First-principles data

Crystal, Case, Functional, Remark, Quadrupole coupling C_Q of ¹⁷O [MHz]
amorphous InGaZnO4 (cooled at 3 K/ps), "O atom (bonded to 3 Ga at 1.83 to 1.99 Å), defect-free, quenched sample 8", HSE06 on r²SCAN geometries, such values missed their lab check; a learned potential made the glass, 5.65